Calculated properties

BiTiNbO<sub>6</sub> (space group P-31c) | r²SCAN | ΔE(VB1–VB2): 1.15 eV
CaBi<sub>2</sub>O<sub>5</sub> (space group C2/c) | r²SCAN | ΔE(VB1–VB2): 0.00 eV
RbIrS<sub>2</sub> (space group R3m) | r²SCAN | ΔE(VB1–VB2): 0.57 eV
NaBi<sub>2</sub>PaS<sub>6</sub> (space group R3) | r2SCAN+rVV10 | ΔE(VB1–VB2): 0.18 eV
RbTlHgBr4 (space group P21/m) | r2SCAN+rVV10 | ΔE(VB1–VB2): 0.00 eV
CsRb<sub>3</sub>K<sub>4</sub>Br<sub>8</sub> (space group R-3m) | r2SCAN+rVV10 | ΔE(VB1–VB2): 0.00 eV
Ca<sub>2</sub>LaBiO<sub>6</sub> (space group R-3) | r²SCAN | ΔE(VB1–VB2): 0.00 eV
Na3VOS3 (space group Pnma) | r²SCAN | ΔE(VB1–VB2): 0.00 eV
C<sub>7</sub>H<sub>12</sub>Cl<sub>6</sub>N<sub>6</sub>O<sub>6</sub> (space group C2) | r2SCAN+rVV10 | ΔE(VB1–VB2): 0.30 eV
KUSbO<sub>6</sub> (space group Ima2) | r²SCAN | ΔE(VB1–VB2): 0.01 eV
LiScIn4S8 (space group R3m) | r²SCAN | ΔE(VB1–VB2): 0.00 eV
KErO<sub>2</sub> (space group R-3m) | r²SCAN | ΔE(VB1–VB2): 0.00 eV
Ba<sub>4</sub>Ir<sub>3</sub>TaO<sub>12</sub> (space group R-3m) | r²SCAN | ΔE(VB1–VB2): 0.15 eV
sodium octahydrotriborate (NaB<sub>3</sub>H<sub>8</sub>) (space group Pmn2<sub>1</sub>) | r2SCAN+rVV10 | ΔE(VB1–VB2): 0.03 eV
AgInAl<sub>4</sub>Se<sub>8</sub> (space group C2) | r2SCAN+rVV10 | ΔE(VB1–VB2): 0.00 eV
Ba2InAsO (space group P21/m) | r2SCAN+rVV10 | ΔE(VB1–VB2): 0.40 eV
CaLa<sub>2</sub>ThN<sub>4</sub> (space group I4/mmm) | r²SCAN | ΔE(VB1–VB2): 0.00 eV
indium fluoride (InF<sub>3</sub>) (space group Cmcm) | r²SCAN | ΔE(VB1–VB2): 0.00 eV
TlBiCdCl<sub>6</sub> (space group P-31c) | r2SCAN+rVV10 | ΔE(VB1–VB2): 0.22 eV
C11H13BrO3 (space group C2) | r2SCAN+rVV10 | ΔE(VB1–VB2): 0.00 eV
zinc acetate dihydrate (C<sub>4</sub>H<sub>10</sub>O<sub>6</sub>Zn) (space group C2/c) | r2SCAN+rVV10 | ΔE(VB1–VB2): 0.00 eV
Cs<sub>2</sub>BiWO<sub>4</sub>(PO<sub>4</sub>) (space group Ibca) | r²SCAN | ΔE(VB1–VB2): 0.00 eV
CsSi<sub>2</sub>BO<sub>6</sub> (space group I4<sub>1</sub>/acd) | r²SCAN | ΔE(VB1–VB2): 0.00 eV
Y<sub>2</sub>AtCl<sub>2</sub> (space group C2/m) | r2SCAN+rVV10 | ΔE(VB1–VB2): 0.16 eV
Cs2NaTlF6 (space group Fm-3m) | r²SCAN | ΔE(VB1–VB2): 0.00 eV
Na<sub>2</sub>CdGeS<sub>4</sub> (space group I-4) | r2SCAN+rVV10 | ΔE(VB1–VB2): 0.33 eV
C<sub>26</sub>H<sub>36</sub>Cd<sub>2</sub>N<sub>2</sub>S<sub>6</sub> (space group P-1) | r2SCAN+rVV10 | ΔE(VB1–VB2): 0.01 eV
Al<sub>2</sub>GeS<sub>4</sub> (space group Cccm) | r²SCAN | ΔE(VB1–VB2): 0.08 eV
Ba2HfP2N6 (space group R-3m) | r²SCAN | ΔE(VB1–VB2): 0.35 eV
Nd<sub>3</sub>BiO<sub>4</sub>Cl<sub>4</sub> (space group Pmm2) | r²SCAN | ΔE(VB1–VB2): 0.28 eV
YCuHfS<sub>4</sub> (space group Imma) | r²SCAN | ΔE(VB1–VB2): 0.06 eV
C5H7N3S (space group P21/c) | r2SCAN+rVV10 | ΔE(VB1–VB2): 0.00 eV